DFT results

r2SCAN meta-GGA run on LaPd3S4 (space group Pm-3n, #223) finished: logarithmic mean energy of the phonons that couple = 13.9 meV, London penetration depth without defects in r2SCAN = 96 nm, coherence length without defects in r2SCAN = 563 nm, product of λ and the phonons' mean square energy in r2SCAN = 189 meV²
DFT (PBEsol) run on Ca3Al2GeAs (space group Imm2, #44) finished: logarithmic mean energy of the phonons that couple = 12.3 meV, London penetration depth without defects = 90 nm, coherence length without defects = 67 nm, spread of the superconducting gap over the Fermi surface = 93 %, product of λ and the phonons' mean square energy = 191 meV²